Simulation summary

* monoclinic Ni8Co4Fe in C2/m: EAM (force field) volume 11 Å³ per atom